Simulation summary

- Fe3CoRh4As8 [Cm]: LDA (remark: doubtful: it includes the strain energy of another functional's geometry) formation energy referenced to the Pmn21 phases of CoRhAs<sub>2</sub> and FeRhAs<sub>2</sub> -6.703 meV/atom